At the r²SCAN level, TiNbAl₆ (C2/m, no. 12) shows a mean distance between the niobium site and the 12 closest atoms of 2.822 Å.